We ran rev-vdW-DF2 on the reaction MoHO2F* → MoO2F* + H* on Mo(110) and found that its Mo-H distance in the transition state (breaking bond) is 2.83 Å, its magnitude of the transition state's imaginary frequency (rigid slab) is 627 cm-1, its net Bader charge on the adsorbate in the transition state is -2.15 e and its zero-point correction to the forward barrier is -0.05 eV.